According to r2SCAN, Bi₂RbF₈ (C2/m) has an interband part of Im ε(ω) at a photon energy of 3 eV of 0.24 and an interband part of Im ε(ω) at a photon energy of 5 eV of 1.2.
According to r2SCAN, Ga₂Rh₃Ca (P6/mmm) has a colour parameter L* of 83, a CIELAB a* (+ red, − green) of -5, a CIELAB b* (+ yellow, − blue) of 6 and a CIELAB chroma C* of 8.
According to r2SCAN+rVV10, C₂HCl₅ (P2₁/c) has a minimum carbon–hydrogen bond distance d_min of 1.09 Å, a NN C–C separation of 1.55 Å and a minimum carbon–chlorine bond distance d_min of 1.77 Å.
At the r2SCAN level, AuRu₂Y₃ (P4/mmm) shows an average Bader charge of Y of 1.57 e, an average Bader charge of Ru of -1.65 e and an average Bader charge of Au of -1.40 e.